Within r2SCAN with semicore states, an O atom (bonded to 3 In at 2.08 to 2.12 Å) in amorphous oxide of In and Ga in the atomic ratio 2:1 (sample 1, generated by quenching, no defect introduced) (remark: such values missed their lab check; a learned potential made the glass) is found to have a quadrupole coupling C_Q of ¹⁷O of 4.56 MHz.
Within LAK on r2SCAN geometries, an O atom (bonded to 1 In and 2 Ga; 2.44 Å from the defect) at an O vacancy holding one H (charge -1; as H on metal; the missing O was bonded to 1 In and 3 Ga; nearest metals In at 2.0 Å, Ga at 2.1 Å, Ga at 2.2 Å, Ga at 2.4 Å and Ga at 3.2 Å) in amorphous oxide of In and Ga in the atomic ratio 1:2 (remark: such values missed their lab check; a learned potential made the glass; metals trap two of the electrons, and in HSE06 such forms are almost never as stable as charge +1) is found to have a quadrupole coupling C_Q of ¹⁷O of 5.19 MHz.
An O atom (neighbours Zn at 1.85 Å (which has 4 O), In at 2.05 Å (4 O), In at 2.14 Å (6 O); 3.28 Å from the defect) at an O vacancy holding one H (charge +1; as H on metal; the missing O was bonded to 2 In and 1 Ga; nearest metals In at 2.0 Å, In at 2.4 Å, Ga at 2.4 Å, Ga at 3.2 Å and Zn at 3.5 Å) in amorphous In-Ga-Zn oxide (In:Ga:Zn = 3:1:2) was studied in r²SCAN (remark: such values missed their lab check; a learned potential made the glass), where its quadrupole coupling C_Q of ¹⁷O equals 5.06 MHz and its field-gradient asymmetry η equals 0.64.
An O atom (bonded to 2 Ga and 1 Zn; 2.90 Å from the defect) at an O vacancy holding two H (charge +2; as one H on metal and a hydroxyl; the missing O was bonded to 2 Ga and 1 Zn; nearest metals Ga at 1.8 Å, Zn at 1.9 Å, Ga at 2.0 Å, Ga at 3.2 Å and Ga at 3.4 Å) in amorphous indium gallium zinc oxide with an atomic ratio of In:Ga:Zn = 1:1:4 was studied in HSE06 on r2SCAN geometries (remark: such values missed their lab check; a learned potential made the glass), where its quadrupole coupling C_Q of ¹⁷O equals 4.96 MHz.
An O atom (bonded to 2 In and 1 Ga; 3.44 Å from the defect) (the lower in coupling of 2 such) at an O vacancy (charge 0; the missing O was bonded to 1 In and 2 Ga; nearest metals Ga at 2.0 Å, In at 2.0 Å, Ga at 2.7 Å, Ga at 3.2 Å and In at 3.5 Å) in amorphous In-Ga oxide (In:Ga = 3:1) was studied in HSE06 on r2SCAN geometries (remark: such values missed their lab check; a learned potential made the glass), where its quadrupole coupling C_Q of ¹⁷O equals 4.21 MHz.
An O atom (bonded to 3 Ga; 2.84 Å from the defect) at interstitial H (charge -1; as a hydroxyl; nearest metals Ga at 2.2 Å, Ga at 2.7 Å, Ga at 3.0 Å, Ga at 3.2 Å and Ga at 3.3 Å) in Ga₂O₃ in the amorphous phase was studied in LAK on r2SCAN geometries (remark: such values missed their lab check; a learned potential made the glass; metals trap two of the electrons, and in HSE06 such forms are almost never as stable as charge +1; includes a lasting rearrangement of the glass), where its quadrupole coupling C_Q of ¹⁷O equals 5.66 MHz.
An O atom (bonded to 1 In and 2 Ga at 1.86 to 2.23 Å) in low-density amorphous InGaZnO₄ (5.24 g/cm³) (sample 3, generated by quenching, no defect introduced) was studied in LAK on r2SCAN geometries (remark: such values missed their lab check; a learned potential made the glass), where its quadrupole coupling C_Q of ¹⁷O equals 5.36 MHz.
An O atom (bonded to 2 Ga and 2 Zn; 3.36 Å from the defect) at interstitial H (charge -1; as H on metal; nearest metals In at 1.9 Å, In at 2.0 Å, Zn at 2.8 Å, In at 2.9 Å and Ga at 3.2 Å) in amorphous indium gallium zinc oxide with an atomic ratio of In:Ga:Zn = 1:4:1 was studied in HSE06 on r2SCAN geometries (remark: such values missed their lab check; a learned potential made the glass; usually not the lowest form at this charge), where its quadrupole coupling C_Q of ¹⁷O equals -2.29 MHz.
Within HSE06 on r2SCAN geometries, an O atom (bonded to 4 In; to 3 In without the defect; 3.33 Å from the defect) at an O vacancy (charge 0; the missing O was bonded to 3 In; nearest metals In at 1.8 Å, In at 1.8 Å, In at 2.5 Å, In at 3.4 Å and In at 3.7 Å) in In₂O₃ in the amorphous phase (remark: such values missed their lab check; a learned potential made the glass) is found to have a quadrupole coupling C_Q of ¹⁷O of 3.85 MHz.
An O atom (bonded to 2 In and 1 Ga at 1.82 to 2.22 Å) in amorphous oxide of In and Ga in the atomic ratio 1:1 (sample 2, generated by quenching, no defect introduced) was studied in LAK on r2SCAN geometries (remark: such values missed their lab check; a learned potential made the glass), where its quadrupole coupling C_Q of ¹⁷O equals 4.58 MHz.
An O atom (bonded to 2 In and 2 Zn; 3.92 Å from the defect) at interstitial H (charge +1; as a hydroxyl; nearest metals Ga at 2.4 Å, In at 2.4 Å, In at 2.7 Å, Zn at 2.8 Å and Zn at 3.0 Å) in amorphous indium gallium zinc oxide with an atomic ratio of In:Ga:Zn = 2:1:2 was studied in HSE06 on r2SCAN geometries (remark: such values missed their lab check; a learned potential made the glass), where its quadrupole coupling C_Q of ¹⁷O equals -3.90 MHz.
An O atom (bonded to 2 In and 1 Ga at 1.86 to 2.20 Å) in amorphous indium gallium zinc oxide with an atomic ratio of In:Ga:Zn = 1:3:2 (sample 5, generated by quenching, no defect introduced) was studied in HSE06 on r2SCAN geometries (remark: such values missed their lab check; a learned potential made the glass), where its quadrupole coupling C_Q of ¹⁷O equals -4.21 MHz.
An O atom (bonded to 2 In, 1 Ga and 1 Zn at 1.90 to 2.27 Å) in amorphous indium gallium zinc oxide with an atomic ratio of In:Ga:Zn = 1:1:2 (sample 5, generated by quenching, no defect introduced) was studied in LAK on r2SCAN geometries (remark: such values missed their lab check; a learned potential made the glass), where its quadrupole coupling C_Q of ¹⁷O equals 2.74 MHz.
Within LAK on r2SCAN geometries, an O atom (bonded to 3 In and 1 Ga; 3.62 Å from the defect) at interstitial H (charge +1; as a hydroxyl; nearest metals Ga at 2.4 Å, In at 2.6 Å, In at 2.7 Å, In at 2.8 Å and In at 3.1 Å) in amorphous indium gallium zinc oxide with an atomic ratio of In:Ga:Zn = 2:1:3 (remark: such values missed their lab check; a learned potential made the glass) is found to have a quadrupole coupling C_Q of ¹⁷O of -2.78 MHz.
Within HSE06 on r2SCAN geometries, an O atom (bonded to 2 In and 1 Zn; to 3 In and 1 Zn without the defect; 1.77 Å from the defect) at an O vacancy (charge +2; the missing O was bonded to 2 In and 1 Zn; nearest metals In at 1.9 Å, Zn at 2.0 Å, In at 2.2 Å, In at 3.0 Å and In at 3.2 Å) in amorphous In-Zn oxide (In:Zn = 5:1) (remark: such values missed their lab check; a learned potential made the glass; the structure isn't a minimum in HSE06) is found to have a quadrupole coupling C_Q of ¹⁷O of -4.71 MHz.
An O atom (bonded to 1 Ga and 2 Zn; 3.89 Å from the defect) at interstitial H (charge +1; as a hydroxyl; nearest metals Ga at 2.4 Å, Zn at 2.5 Å, Ga at 2.7 Å, Ga at 2.8 Å and Zn at 2.8 Å) in amorphous oxide of Ga and Zn in the atomic ratio 2:1 was studied in r²SCAN (remark: such values missed their lab check; a learned potential made the glass; the sign means little, as η is near 1), where its quadrupole coupling C_Q of ¹⁷O equals -4.40 MHz and its field-gradient asymmetry η equals 0.94.
An O atom (bonded to 3 Ga; 2.86 Å from the defect) at interstitial H (charge +1; as a hydroxyl; nearest metals Ga at 2.2 Å, Zn at 2.4 Å, Zn at 2.5 Å, Zn at 2.6 Å and Ga at 2.7 Å) in amorphous Ga-Zn oxide (Ga:Zn = 1:1) was studied in r²SCAN (remark: such values missed their lab check; a learned potential made the glass), where its quadrupole coupling C_Q of ¹⁷O equals 4.84 MHz and its field-gradient asymmetry η equals 0.50.
Within r²SCAN, an O atom (neighbours Ga at 1.80 Å (which has 4 O), Ga at 1.80 Å (4 O); 2.68 Å from the defect) at an O vacancy holding one H (charge -1; as H on metal; the missing O was bonded to 3 Ga; nearest metals Ga at 1.6 Å, In at 1.8 Å, Ga at 2.1 Å, Ga at 3.1 Å and Ga at 3.4 Å) in amorphous In-Ga oxide (In:Ga = 1:5) (remark: such values missed their lab check; a learned potential made the glass; metals trap two of the electrons, and in HSE06 such forms are almost never as stable as charge +1) is found to have a quadrupole coupling C_Q of ¹⁷O of 5.31 MHz and a field-gradient asymmetry η of 0.86.
An O atom (bonded to 2 Ga and 1 Zn; 2.87 Å from the defect) at interstitial H (charge -1; as H on metal; nearest metals Ga at 1.6 Å, In at 2.5 Å, Zn at 3.3 Å, Zn at 3.3 Å and In at 3.3 Å) in amorphous indium gallium zinc oxide with an atomic ratio of In:Ga:Zn = 2:2:1 was studied in HSE06 on r2SCAN geometries (remark: such values missed their lab check; a learned potential made the glass; usually not the lowest form at this charge), where its quadrupole coupling C_Q of ¹⁷O equals -3.74 MHz.
An O atom (bonded to 2 In and 2 Zn; 3.12 Å from the defect) at an O vacancy (charge 0; the missing O was bonded to 1 Ga and 2 Zn; nearest metals Ga at 1.6 Å, Zn at 1.7 Å, Zn at 1.7 Å, Zn at 3.0 Å and Zn at 3.2 Å) in amorphous indium gallium zinc oxide with an atomic ratio of In:Ga:Zn = 5:1:3 was studied in r²SCAN (remark: such values missed their lab check; a learned potential made the glass), where its quadrupole coupling C_Q of ¹⁷O equals 3.84 MHz and its field-gradient asymmetry η equals 0.56.
An O atom (bonded to 1 In, 1 Ga and 1 Zn at 1.88 to 2.09 Å) in amorphous In-Ga-Zn oxide (In:Ga:Zn = 2:1:1) (defect-free, quenched sample 5) was studied in r²SCAN (remark: such values missed their lab check; a learned potential made the glass), where its quadrupole coupling C_Q of ¹⁷O equals 5.41 MHz and its field-gradient asymmetry η equals 0.07.
An O atom (bonded to 3 In at 2.08 to 2.16 Å) in amorphous indium gallium zinc oxide with an atomic ratio of In:Ga:Zn = 10:1:1 (sample 2, generated by quenching, no defect introduced) was studied in HSE06 on r2SCAN geometries (remark: such values missed their lab check; a learned potential made the glass), where its quadrupole coupling C_Q of ¹⁷O equals 5.45 MHz.
An O atom (bonded to 2 In and 2 Zn; 3.60 Å from the defect) at interstitial H (charge +1; as a hydroxyl; nearest metals Zn at 2.2 Å, Zn at 2.5 Å, In at 2.6 Å, In at 2.7 Å and Ga at 2.9 Å) in amorphous indium gallium zinc oxide with an atomic ratio of In:Ga:Zn = 5:1:6 was studied in HSE06 on r2SCAN geometries (remark: such values missed their lab check; a learned potential made the glass), where its quadrupole coupling C_Q of ¹⁷O equals 1.28 MHz.
Within r²SCAN, an O atom (bonded to 1 In and 2 Ga; 2.60 Å from the defect) at an O vacancy holding one H (charge -1; as H on metal; the missing O was bonded to 1 In, 1 Ga and 2 Zn; nearest metals Zn at 1.6 Å, In at 2.0 Å, In at 2.2 Å, Zn at 2.3 Å and Ga at 3.0 Å) in amorphous indium gallium zinc oxide with an atomic ratio of In:Ga:Zn = 4:2:3 (remark: such values missed their lab check; a learned potential made the glass; it may ionize in a larger cell; metals trap two of the electrons, and in HSE06 such forms are almost never as stable as charge +1) is found to have a quadrupole coupling C_Q of ¹⁷O of 5.12 MHz and a field-gradient asymmetry η of 0.39.
An O atom (bonded to 2 In and 1 Zn at 1.89 to 2.14 Å) in amorphous In-Zn oxide (In:Zn = 1:1) (defect-free, quenched sample 2) was studied in r2SCAN with semicore states (remark: such values missed their lab check; a learned potential made the glass), where its quadrupole coupling C_Q of ¹⁷O equals 6.33 MHz.
An O atom (bonded to 2 In and 2 Zn; 3.08 Å from the defect) at an O vacancy (charge +2; the missing O was bonded to 2 In and 2 Zn; nearest metals Zn at 1.8 Å, Zn at 2.4 Å, In at 2.6 Å, Zn at 2.6 Å and In at 2.7 Å) in amorphous oxide of In and Zn in the atomic ratio 1:3 was studied in r²SCAN (remark: such values missed their lab check; a learned potential made the glass), where its quadrupole coupling C_Q of ¹⁷O equals -3.57 MHz and its field-gradient asymmetry η equals 0.62.
An O atom (bonded to 3 In and 1 Zn; 3.14 Å from the defect) at an O vacancy holding two H (charge +2; as one H on metal and a hydroxyl; the missing O was bonded to 2 In and 2 Zn; nearest metals Zn at 1.9 Å, In at 2.0 Å, In at 2.3 Å, Zn at 3.0 Å and Zn at 3.5 Å) in amorphous oxide of In and Zn in the atomic ratio 1:2 was studied in LAK on r2SCAN geometries (remark: such values missed their lab check; a learned potential made the glass), where its quadrupole coupling C_Q of ¹⁷O equals 1.74 MHz.
Within LAK on r2SCAN geometries, an O atom (bonded to 2 In, 1 Ga and 1 Zn at 1.87 to 2.40 Å) in amorphous indium gallium zinc oxide with an atomic ratio of In:Ga:Zn = 3:1:1 (sample 1, generated by quenching, no defect introduced) (remark: such values missed their lab check; a learned potential made the glass) is found to have a quadrupole coupling C_Q of ¹⁷O of -2.84 MHz.
Within HSE06 on r2SCAN geometries, an O atom (of a hydroxyl; neighbours Ga at 1.85 Å (which has 4 O), In at 2.16 Å (4 O); H at 1.007 Å; 1.01 Å from the defect) at an O vacancy holding two H (charge +2; as one H on metal and a hydroxyl; the missing O was bonded to 2 In, 1 Ga and 1 Zn; nearest metals In at 1.6 Å, Ga at 2.4 Å, In at 2.5 Å, Zn at 2.8 Å and In at 3.7 Å) in amorphous indium gallium zinc oxide with an atomic ratio of In:Ga:Zn = 4:1:1 (remark: such values missed their lab check; a learned potential made the glass) is found to have a quadrupole coupling C_Q of ¹⁷O of 5.63 MHz and a field-gradient asymmetry η of 0.59.
Within r²SCAN, an O atom (bonded to 1 In and 2 Ga; 3.52 Å from the defect) at an O vacancy (charge +2; the missing O was bonded to 1 Ga and 3 Zn; nearest metals Zn at 2.2 Å, Zn at 2.4 Å, Ga at 2.7 Å, Zn at 2.9 Å and In at 3.5 Å) in amorphous indium gallium zinc oxide with an atomic ratio of In:Ga:Zn = 1:2:1 (remark: such values missed their lab check; a learned potential made the glass) is found to have a quadrupole coupling C_Q of ¹⁷O of 4.73 MHz and a field-gradient asymmetry η of 0.47.
An O atom (bonded to 1 Ga and 3 Zn; 3.05 Å from the defect) at interstitial H (charge +1; as a hydroxyl; nearest metals Zn at 2.3 Å, Ga at 2.4 Å, Ga at 2.8 Å, Zn at 3.0 Å and Zn at 3.1 Å) in amorphous oxide of Ga and Zn in the atomic ratio 1:2 was studied in r²SCAN (remark: such values missed their lab check; a learned potential made the glass; includes a lasting rearrangement of the glass), where its quadrupole coupling C_Q of ¹⁷O equals -3.06 MHz and its field-gradient asymmetry η equals 0.69.